DFT results

Compound	Symmetry	System	Method	Result
Mg2LaZn2	I4/mmm	-3% biaxial strain in the (110) plane	r2SCAN	lowest optical phonon at the zone centre (negative if imaginary) 96.22 cm⁻¹
trimanganese silicide	Pm-3n, #223	-	PET-OMat-S (machine-learned potential)	bulk modulus 199 GPa
potassium hexafluoroosmate(V)	R-3m, #166	-	HSE06	computed band gap 3.62 eV
Mg2PbGeBi4	I-4	-	r2SCAN	formation energy 0.02 eV per atom